Computed values

According to r²SCAN, CuPdP2O7 (space group C2/c, monoclinic) has a nearest neighbours (P–O) of 1.50 Å, a nearest neighbours (Cu–O) of 1.89 Å and a nearest neighbours (Pd–O) of 2.01 Å. At the r²SCAN+U level, LiNbO3-type FeScO3 (space group R3c, rhombohedral) shows a highest mode slope of 4.3 cm-1/GPa, a highest mode Gruneisen parameter of 1.29, a least Gruneisen parameter of modes from 50 cm-1 of 0.76 and a bulk modulus of 193 GPa. At the r²SCAN + SOC level, conduction-band electrons in MgNb2O4 (space group Pbcm, orthorhombic) shows a Seebeck coefficient at 300 K (doping 1e+18 per cm³) of -628 μV/K, a Seebeck coefficient at 300 K (doping 1e+19 per cm³) of -431 μV/K, a Seebeck coefficient at 300 K (doping 1e+20 per cm³) of -245 μV/K and a Seebeck coefficient at 300 K (doping 1e+21 per cm³) of -88 μV/K. According to r²SCAN, scheelite-type LiScF4 has a mean on site force constant (Li) of 78 N/m, a mean on site force constant (Sc) of 266 N/m and a mean on site force constant (F) of 124 N/m.